Al(CH3)2Cl adsorbed on Al-terminated γ-TiAl(110) precovered with 8.8 CH3 per nm² (periodic surface cell of 1.37 square nanometres) was studied in optB88-vdW//rev-vdW-DF2 (remark: the same calculation in rev-vdW-DF2 missed its lab check on clean surfaces; the surface itself rearranges; the layer rearranges into a lower form than its reference; an adsorbed state may be short-lived; the layer has a lower arrangement that the search missed; the search may have missed a lower arrangement of the layer; may include a further rebuilding of the surface; the layer is metastable; it binds differently on the clean surface), where its shift in adsorption energy vs. the clean surface (positive if weaker) equals 0.94 eV.